Simulation summary

Calculations on an In atom (bonded to 6 O at 2.08 to 2.49 Å) in non-crystalline InGaZnO₄ formed by cooling at 270 kelvin per picosecond (defect-free, melt-quenched sample 4) with LAK on r2SCAN geometries (remark: such values missed their lab check, which had only other elements; a learned potential made the glass) yield a ¹¹⁵In NMR quadrupolar coupling parameter C_Q of -197 MHz.